Simulation summary

Compound  Space group  Case  Method  Result
La2Mg17 intermetallic  R-3m  barium dopant on a lanthanum site, on 1 of 4 sublattice sites  r2SCAN  density of states within about 0.4 eV of the Fermi energy 0.436 states/eV per atom
MoSiC2(11-20)  R3m  film thickness 6.2 Å  PBE  density of states within about 0.2 eV of the Fermi energy 0.345 states/eV per atom